Simulation summary

Q: What does SevenNet-l3i5 (machine-learned potential) give for Co₃RhRu₄ (#25) (+2% biaxial (001) strain at constant perpendicular cell length)?
A: The energy relative to the unstrained cell is 18.24 meV/atom and the mean in-plane stress, positive in tension is 10.66 GPa.

Task: estimate the Stillinger-Weber (force field) result for Cd₅S₆Zn (#156) (-1% (0001) biaxial strain).
Answer: energy relative to the unstrained cell 2.163 meV/atom and mean in-plane stress, positive in tension -1.485 GPa

Q: What does PET-MAD-S 1.6 (machine-learned potential) give for C₂MoSiW₂ (#38) (sheared by +6.75% between the [001] and [010] axes)?
A: The energy relative to the unstrained cell is 7.044 meV/atom and the shear stress is 3.425 GPa.

Task: estimate the PET-OMAD-S (machine-learned potential) result for CdHg2Te3 (C2) (+0.75% uniaxial strain along [100]).
Answer: energy relative to the unstrained cell 0.167 meV/atom and uniaxial stress, positive in tension 0.241 GPa

Task: estimate the PET-OMat-S (machine-learned potential) result for hexagonal Mg₂Ni (#180) (uniaxial strain ε = -3% along [0001]).
Answer: energy relative to the unstrained cell 5.422 meV/atom and uniaxial stress, positive in tension -3.421 GPa

Q: What does PET-OMat-S+D3(BJ) (machine-learned potential) give for 3C-CSi (sheared by +2.4% between the [001] and [110] axes)?
A: The energy relative to the unstrained cell is 4.311 meV/atom and the shear stress is 5.719 GPa.

Task: estimate the DFT-LDA result for Au₅Sr (#191) (uniaxial strain ε = -1.5% along [0001]) (remark: doubtful).
Answer: energy relative to the unstrained cell 2.926 meV/atom

Q: What does PET-OMAD-S (machine-learned potential) give for corundum-type Ga₂O₃ (under uniaxial strain of +2.4% in the [11-20] direction, other dimensions fixed)?
A: The energy relative to the unstrained cell is 6.286 meV/atom and the uniaxial stress, positive in tension is 8.405 GPa.

Task: estimate the PET-OMAD-S (machine-learned potential) result for eta2-AlCu (uniaxial strain ε = +0.8% along [100]).
Answer: energy relative to the unstrained cell 0.368 meV/atom and uniaxial stress, positive in tension 1.106 GPa

Task: estimate the GFN1-xTB (tight binding) result for C₈GeSi₇ (#156) (sheared by +0.75% between the [1-100] and [0001] axes).
Answer: energy relative to the unstrained cell 0.225 meV/atom and shear stress 0.832 GPa

Task: estimate the DFT (PBEsol) result for T-phase AgNbO₃ (+2% biaxial (001) strain at constant perpendicular cell length).
Answer: energy relative to the unstrained cell 10.68 meV/atom and mean in-plane stress, positive in tension 7.376 GPa

Q: What does DFT (PBEsol) give for CdO₆Sn₂Zn (#146) (+3% (10-10) biaxial strain)?
A: The energy relative to the unstrained cell is 11.95 meV/atom and the mean in-plane stress, positive in tension is 4.633 GPa.

Task: estimate the r2SCAN meta-GGA result for CaCu₃Zn₂ (#65) (uniaxial strain ε = +1.5% along [100]).
Answer: energy relative to the unstrained cell 0.850 meV/atom and uniaxial stress, positive in tension 1.151 GPa

Task: estimate the SevenNet-0 (machine-learned potential) result for MoNa₂O₆Re (#148) (sheared by +2.4% between the [1-100] and [0001] axes).
Answer: energy relative to the unstrained cell 0.607 meV/atom and shear stress 0.792 GPa

Q: What does DFT (PBE) give for AsIn₂P (#115) (+1% (110) biaxial strain)?
A: The energy relative to the unstrained cell is 1.168 meV/atom and the mean in-plane stress, positive in tension is 0.698 GPa.

Task: estimate the DFT (PBEsol) result for Ge₄Si₃Sn (#38) (under uniaxial strain of +2.4% in the [010] direction, other dimensions fixed).
Answer: energy relative to the unstrained cell 5.249 meV/atom and uniaxial stress, positive in tension 3.102 GPa

Q: What does PET-MAD-S 1.6+D3(BJ) (machine-learned potential) give for Ga₄S₃Se (#156) (+0.8% (0001) biaxial strain)?
A: The energy relative to the unstrained cell is 1.280 meV/atom and the mean in-plane stress, positive in tension is 1.119 GPa.

Task: estimate the rigid-ion Morse (force field) result for TiGeSiO6 (P2) (-3.6% uniaxial strain along [001], other dimensions held).
Answer: energy relative to the unstrained cell 10.32 meV/atom and uniaxial stress, positive in tension -5.536 GPa

Task: estimate the PET-OMat-S (machine-learned potential) result for AuCrTe₂ (#164) (-2% (11-20) biaxial strain).
Answer: energy relative to the unstrained cell 4.031 meV/atom and mean in-plane stress, positive in tension -1.364 GPa

Q: What does PET-OMat-S+D3(BJ) (machine-learned potential) give for HfSe₄Sn (#12) (+2.4% (100) biaxial strain)?
A: The energy relative to the unstrained cell is 10.37 meV/atom and the mean in-plane stress, positive in tension is 2.525 GPa.

Task: estimate the SevenNet-l3i5 (machine-learned potential) result for Nb₂O₅ (#65) (under uniaxial strain of +2.4% in the [100] direction, other dimensions fixed).
Answer: energy relative to the unstrained cell 7.630 meV/atom and uniaxial stress, positive in tension 6.936 GPa

Q: What does PET-OMat-S (machine-learned potential) give for AgCuNiSn (#25) (uniaxial strain ε = -1.5% along [001])?
A: The energy relative to the unstrained cell is 0.841 meV/atom and the uniaxial stress, positive in tension is -1.192 GPa.

Task: estimate the PET-MAD-S 1.6 (machine-learned potential) result for Al₂LaO₆Y (#155) (+1% (0001) biaxial strain).
Answer: energy relative to the unstrained cell 2.911 meV/atom and mean in-plane stress, positive in tension 4.402 GPa

Q: What does MACE-MPA-0 (machine-learned potential) give for GaIn₅N₆ (#25) (+4.5% (001) biaxial strain)?
A: The energy relative to the unstrained cell is 23.21 meV/atom and the mean in-plane stress, positive in tension is 5.170 GPa.

Q: What does PBE+D3(BJ) give for Ag₃AuI₄ (#156) (-1% (0001) biaxial strain)?
A: The energy relative to the unstrained cell is 1.124 meV/atom and the mean in-plane stress, positive in tension is -0.583 GPa.

Q: What does revPBE+D3(BJ) give for AuSi₃Sr (#107) (+2.25% biaxial (001) strain at constant perpendicular cell length) (remark: doubtful)?
A: The energy relative to the unstrained cell is 11.95 meV/atom.

Q: What does DFT (PBE) give for pyrochlore Hf₂O₇Y₂ (under uniaxial strain of +2% in the [001] direction, other dimensions fixed)?
A: The energy relative to the unstrained cell is 4.747 meV/atom and the uniaxial stress, positive in tension is 5.945 GPa.

Task: estimate the EAM (force field) result for C16 NiZr₂ (+2% (001) biaxial strain).
Answer: energy relative to the unstrained cell 6.272 meV/atom and mean in-plane stress, positive in tension 2.759 GPa

Task: estimate the rigid-ion Morse (force field) result for NiAs-type BaO (P63/mmc) (+1% biaxial strain in the (0001) plane).
Answer: energy relative to the unstrained cell 1.343 meV/atom and mean in-plane stress, positive in tension 1.016 GPa

Q: What does r2SCAN+D3(BJ) give for O₅TaV (#31) (+1.6% biaxial (010) strain at constant perpendicular cell length)?
A: The energy relative to the unstrained cell is 8.891 meV/atom and the mean in-plane stress, positive in tension is 6.595 GPa.

Q: What does rigid-ion Morse (force field) give for ZnSc2O4 (Fd-3m) (+1% biaxial strain in the (001) plane)?
A: The energy relative to the unstrained cell is 1.808 meV/atom and the mean in-plane stress, positive in tension is 2.421 GPa.

Q: What does CHGNet 0.3.0 (machine-learned potential) give for AgHf₂ (#139) (-1.5% (001) biaxial strain) (remark: doubtful: it relaxed to a cell whose proportions differ from the given one's by over 8%)?
A: The energy relative to the unstrained cell is 1.516 meV/atom and the mean in-plane stress, positive in tension is -0.714 GPa.